We ran DFT-PBEsol on Fr2K3Cl5 (No. 12) and found that its θD^el is 146.5 K.
When In2Ga3AlP6 (No. 156) is calculated with PET-MAD-S 1.6 (machine-learned potential), the lowest optical-branch frequency at the BZ center (negative for an imaginary mode) is 40.13 1/cm, the average lattice thermal conductivity at 300 K is 34.63 W/m-K, the lattice thermal conductivity κ⊥ (normal to c) at 300 K is 39.80 W/m-K, the lattice thermal conductivity κL along c at 300 K is 24.30 W/m-K and the average lattice thermal conductivity of the isotopically pure crystal at 300 K is 35.37 W/m-K.
We ran DFT-r2SCAN on Ti2CSb (No. 166) and found that its average volume per atom is 15.2 Å^3/atom.
We ran DFT-PBEsol on Al4BiAsSb2 (R3m) and found that its lowest optical-branch frequency at the BZ center (negative for an imaginary mode) is 33.19 1/cm.
When Al5PAs4 (R3m) is calculated with DFT-r2SCAN, the ρ is 3.452 g/cm3, the mean nearest-neighbour distance is 2.430 angstrom, the lattice parameter a is 3.987 angstrom and the avg. NN distance at the Al site (4 neighbors) is 2.441 angstrom.
When ZrNi4Cu (No. 216) is calculated with DFT-r2SCAN (remark: doubtful), the λe-ph is 0.173.
When AuIrS2 (R-3m) (+2% uniaxial strain along [0001]) is calculated with RS-DDH, the calculated minimum direct band gap is 1.980 eV.
When WFe2 (No. 227) is calculated with DFT-PBEsol, the density of states within about 0.2 eV of the Fermi energy is 1.298 states/eV per atom, the DOS spin polarization near EF is 14.46 % and the maximum site-projected spin moment is 1.034 μB.